Compound  Symmetry  Functional  Result
La3Rh2IrSn3  P-62m  r2SCAN  elastic constant C11 133 GPa; elastic constant C12 86.5 GPa; elastic constant C13 81.7 GPa; elastic constant C33 168 GPa; elastic constant C44 44.0 GPa
La₄Sr₂Sb₃N₂  I4/mmm  r2SCAN+rVV10  number of electrons in occupied 5d states per La atom 1.8; DOS-weighted average of E − E_F over occupied La 5d states -2.58 eV; number of electrons in occupied 4f states per La atom 0.2; DOS-weighted average of E − E_F over occupied La 4f states -1.99 eV; number of electrons in occupied 5s states per Sb atom 1.6; DOS-weighted average of E − E_F over occupied Sb 5s states -9.02 eV
Sc₂Si₉B₃₆C  Cm  r2SCAN  conduction-band density-of-states effective mass 0.82 m0; N_C (300 K) 1.9e+19 cm^-3; energy separation to the next conduction band 0.11 eV; hole effective mass m_p* 0.82 m0; valence band DOS mass 1.7 m0; effective valence band density of states (300 K) 5.7e+19 cm^-3
NpPbLi₂Br₈  P1̄  HSE06  calculated bandgap 2.36 eV
Tl2TiBrCl5  I4mm  r2SCAN+rVV10  energy above hull (E_hull) 2 meV/atom; cohesive energy (E_coh) 3.56 eV atom⁻¹; density 5.03 g/cm³; ΔE_f with SOC -1.553 eV atom⁻¹
Sr3ZnRu2O9  P-3m1  r2SCAN  average electron effective mass 3.20 m0
MnLa₃S₆  Cmc2₁  r2SCAN+rVV10  formation energy from the elements -2.05 eV atom⁻¹
Rh₃NiCo₂  Cmmm  r2SCAN with spin–orbit coupling  orbital magnetic moment of nickel with spins along c 0.062 Bohr magnetons; m_orb(Ni) for M ∥ a 0.055 Bohr magnetons
TlSrVS4  P21/m  HSE06  calculated lowest direct bandgap 2.39 eV; calculated electronic band gap E_g with SOC included 2.35 eV; calculated minimum vertical band gap in the presence of SOC 2.38 eV
GaEuF₆  Fm3̄m  r2SCAN  d_NN(Ga–F) 1.89 Å; d_NN(Eu–F) 2.23 Å
Tl2SnTe5  I4/mcm  r2SCAN+rVV10  V_zz(Sn) -3.01 ×10²¹ V/m²; asymmetry parameter η of the Sn EFG tensor 0.00
Tl3CeBi2Se6  C2/m  r2SCAN+rVV10  net spin moment 0.08 μB per atom
Al₃LaBr₁₂  P3₁21  r2SCAN+rVV10  number of electrons in occupied 5d states per La atom 1.6; number of electrons in occupied 4f states per La atom 0.2; barycentre of the filled part of the La 4f band referenced to the valence band edge E_v -1.61 eV; number of electrons in occupied 3p states per Al atom 1.5; number of electrons in occupied 4p states per Br atom 5.3; barycentre of the filled part of the Br 4p band referenced to the valence band edge E_v -1.70 eV
Zr₂ON₂  Cm  r2SCAN shifted to the HSE06 gap  direct absorption onset at α = 1 μm⁻¹ 2.98 eV; calculated absorption edge offset above E_g 0.30 eV; direct absorption onset at α = 10 μm⁻¹ 3.60 eV; direct optical absorption coefficient α at λ = 589 nm 0.00 per μm; ideal solar cell efficiency η (thickness L = 0.5 μm, direct absorption) 4.3 %
TaSb₃O₈  Pc  r2SCAN  V_zz(Ta) 21.8 ×10²¹ V/m²; asymmetry parameter η of the Ta EFG tensor 0.26; Ta quadrupolar coupling magnitude 1671 MHz; highest Ta NQR frequency 356 MHz
PrTeI  Pmmn  r2SCAN+rVV10  formation energy from the elements -1.68 eV atom⁻¹